{"compound": "monoclinic Re2NS2Cl11", "space_group": "C2/c", "method": "r2SCAN+rVV10", "electron density of states mass [m_e]": 10, "effective density of conduction states at 300 K [per cm³]": 8.3e+20, "distance to the next conduction band of its spin [eV]": 0.00, "hole mass [m_e]": 40, "hole density of states mass [m_e]": 20, "effective density of valence states at 300 K [per cm³]": 2.2e+21}
{"compound": "monoclinic C8H8Br2CoN2S2", "space_group": "C2/c", "method": "r2SCAN+rVV10", "electron density of states mass [m_e]": 5.2, "effective density of conduction states at 300 K [per cm³]": 3e+20, "distance to the next conduction band of its spin [eV]": 0.23, "hole mass [m_e]": 13, "hole density of states mass [m_e]": 7.8, "effective density of valence states at 300 K [per cm³]": 5.5e+20}
{"compound": "monoclinic LaAcS4", "space_group": "Cm", "method": "r2SCAN+rVV10", "electron density of states mass [m_e]": 1.2, "effective density of conduction states at 300 K [per cm³]": 3.4e+19, "distance to the next conduction band [eV]": 0.60, "hole mass [m_e]": 0.78, "hole density of states mass [m_e]": 1.6, "effective density of valence states at 300 K [per cm³]": 4.9e+19}
{"compound": "rhombohedral AlN", "space_group": "R3m", "method": "r2SCAN", "electron density of states mass [m_e]": 1.0, "effective density of conduction states at 300 K [per cm³]": 2.5e+19, "distance to the next conduction band [eV]": 0.65, "hole mass [m_e]": 1.7, "hole density of states mass [m_e]": 2.7, "effective density of valence states at 300 K [per cm³]": 1.1e+20}
{"compound": "monoclinic Cs2K2IrO4", "space_group": "C2/m", "method": "r2SCAN", "electron density of states mass [m_e]": 15, "effective density of conduction states at 300 K [per cm³]": 1.4e+21, "distance to the next conduction band of its spin [eV]": 0.00, "hole density of states mass [m_e]": 17, "effective density of valence states at 300 K [per cm³]": 1.8e+21, "distance to the next valence band of its spin [eV]": 0.48}
{"compound": "monoclinic C2H8AsNO3", "space_group": "P2_1", "method": "r2SCAN+rVV10", "electron density of states mass [m_e]": 2.4, "effective density of conduction states at 300 K [per cm³]": 9.5e+19, "distance to the next conduction band [eV]": 0.00, "hole mass [m_e]": 3.9, "hole density of states mass [m_e]": 5.1, "effective density of valence states at 300 K [per cm³]": 2.9e+20}
{"compound": "Hg6Ge2O7", "space_group": "C2/m", "method": "r2SCAN", "electron density of states mass [m_e]": 1.8, "effective density of conduction states at 300 K [per cm³]": 6.1e+19, "distance to the next conduction band [eV]": 0.91, "hole mass [m_e]": 1.3, "hole density of states mass [m_e]": 4.1, "effective density of valence states at 300 K [per cm³]": 2.1e+20}
{"compound": "monoclinic Rb2BaThO4", "space_group": "P2/m", "method": "r2SCAN", "electron density of states mass [m_e]": 0.59, "effective density of conduction states at 300 K [per cm³]": 1.1e+19, "distance to the next conduction band [eV]": 0.34, "hole mass [m_e]": 1.8, "hole density of states mass [m_e]": 2.9, "effective density of valence states at 300 K [per cm³]": 1.2e+20}
{"compound": "tetragonal Cs2SeCl2F4", "space_group": "I4/mmm", "method": "r2SCAN+rVV10", "electron density of states mass [m_e]": 7.0, "effective density of conduction states at 300 K [per cm³]": 4.6e+20, "distance to the next conduction band [eV]": 1.64, "hole mass [m_e]": 1.1, "hole density of states mass [m_e]": 11, "effective density of valence states at 300 K [per cm³]": 9.3e+20}
{"compound": "monoclinic Ca4TeSe3", "space_group": "P2/c", "method": "r2SCAN+rVV10", "electron density of states mass [m_e]": 0.95, "effective density of conduction states at 300 K [per cm³]": 2.3e+19, "distance to the next conduction band [eV]": 0.00, "hole mass [m_e]": 0.67, "hole density of states mass [m_e]": 0.70, "effective density of valence states at 300 K [per cm³]": 1.5e+19}
{"compound": "tetragonal Cs3Ge2Br5Cl2", "space_group": "I4/mmm", "method": "r2SCAN+rVV10", "electron density of states mass [m_e]": 0.87, "effective density of conduction states at 300 K [per cm³]": 2e+19, "distance to the next conduction band [eV]": 0.00, "hole mass [m_e]": 0.14, "hole density of states mass [m_e]": 0.42, "effective density of valence states at 300 K [per cm³]": 6.7e+18}
{"compound": "triclinic Cu3(P2O7)2", "space_group": "P-1", "method": "r2SCAN", "electron density of states mass [m_e]": 14, "effective density of conduction states at 300 K [per cm³]": 1.3e+21, "distance to the next conduction band of its spin [eV]": 0.00, "hole mass [m_e]": 13, "hole density of states mass [m_e]": 14, "effective density of valence states at 300 K [per cm³]": 1.3e+21}